Computed values

Q: What does HSE06 give for Nb<sub>8</sub>Re [I4/mmm]?
A: The formation energy is -0.1 eV per atom.

Task: estimate the MACE-MPA-0 (machine-learned potential) result for Mo<sub>4</sub>Co<sub>3</sub>Ni<sub>3</sub> [P3m1].
Answer: formation energy 0.2 eV per atom

Q: What does PBEsol give for Mg<sub>3</sub>CuTi<sub>4</sub>N<sub>8</sub> [P1] (lattice parameters set to Mg<sub>3</sub>CdTi<sub>4</sub>N<sub>8</sub> values)?
A: The density of states within about 0.4 eV of the Fermi level is 0.321 states/eV per atom.

Task: estimate the SCAN+rVV10 result for Sn<sub>3</sub>PbO<sub>8</sub> [Pm] (+2% biaxial strain parallel to (001)).
Answer: onset of strong absorption (10 per μm) 2.450 eV, reflectance at 589 nm 18.68 %, refractive index at 589 nm 2.471, extinction coefficient at 589 nm 0.328, refractive index at 193 nm 1.950 and extinction coefficient at 193 nm 0.688

Q: What does MACE-MPA-0 (machine-learned potential) give for CsScS<sub>2</sub> [R-3m]?
A: The elastic constant C44 is 26.76 GPa, the Poisson's ratio (Hill average) is 0.237, the longitudinal speed of sound in a polycrystal is 4.619 km/s, the transverse speed of sound in a polycrystal is 2.712 km/s and the elastic Debye temperature is 301.1 K.

Task: estimate the AM05 result for Ti<sub>4</sub>AlC<sub>2</sub>Se [P-6m2] (remark: doubtful: it includes the strain energy of another functional's geometry).
Answer: formation energy -0.9 eV per atom

Task: estimate the LDA result for COS [R3m] (-1% biaxial strain parallel to (10-10)).
Answer: volume 18 Å³ per atom

Q: What does PBEsol give for Al2SiO5 [Pnnm] (+3.6% shear strain between [100] and [001])?
A: The calculated smallest direct gap is 4.860 eV.
In experiments on unstrained Al2SiO5 (andalusite, Pnnm), the band gap is 9.2 eV (300 K, normal-incidence specular reflectance).

Q: What does TASK give for Kr [Fm-3m] (pressure: 3 GPa)?
A: The calculated smallest direct gap is 11.37 eV.
When Kr (solid, Fm-3m) at ambient pressure is measured, the band gap is 11.6 eV (single crystal).

Q: What does MACE-MPA-0 (machine-learned potential) give for ordered In<sub>0.5</sub>Ga<sub>0.5</sub>Bi [Ama2]?
A: The bulk modulus is 34 GPa.

Q: What does r2SCAN give for Cs<sub>4</sub>Mg<sub>2</sub>Cd<sub>2</sub>Sb<sub>3</sub>As [Fmm2] (pressure: 2 GPa)?
A: The longest distance from Sb to its first shell of neighbours is 2.936 Å and the change in volume is -7.638 %.

Task: estimate the rev-vdW-DF2 result for Mo2W2S7Te [P3m1].
Answer: formation energy -0.9 eV per atom